DFT results

Task: estimate the PBEsol result for a sheet of Mo2SSe3 (+1% uniaxial strain in its plane, at right angles to a shortest lattice vector).
Answer: unit cell dimension a 3.228 Å, b-axis lattice constant 5.654 Å, mean nearest-neighbour distance 2.455 Å, geometric thickness (center to center of the outermost atoms) 3.369 Å, minimum first-shell distance around Se 2.510 Å and longest Se bond length in the first coordination shell 2.530 Å

Q: What does MACE-MPA-0 (machine-learned potential) give for zirconium orthogermanate (#65)?
A: The lowest Γ-point phonon frequency excluding acoustic modes (imaginary reported as negative) is 134.6 1/cm.

Q: What does GW (G₀W₀@PBEsol) give for HfZrO4 (Pmmn)?
A: The calculated E_gap is 5.9 eV.

Task: estimate the HSE06@PBE result for HfZrSnS6 (#156) ((0001)-plane biaxial strain: +1%).
Answer: calculated E_gap 1.8 eV

Q: What does PBEsol give for YAlN2 (#166)?
A: The lowest Γ-point phonon frequency excluding acoustic modes (imaginary reported as negative) is 168.1 1/cm, the orientationally averaged electronic relative permittivity ε_r,∞ is 8.210, the n_∞ (orientational average) is 2.865 and the optical anisotropy Δn (n_e − n_o) is 0.057.

Task: estimate the PBEsol result for ScNbSi2 (#38) (constrained to the ScNbGe2 lattice).
Answer: mean nearest-neighbour distance 2.665 Å and avg. NN distance at the Si site (12 neighbors) 2.947 Å

Task: estimate the WC result for Ti5RuAlC3 (R3m).
Answer: calculated E_gap 0.0 eV

Q: What does HSE06@PBE give for Ge5S2Se3 (#12) (at a pressure of 1.5 GPa) (remark: doubtful: the step to a band edge, which was taken from another method's bands, may not hold here)?
A: The calculated E_gap is 0.0 eV.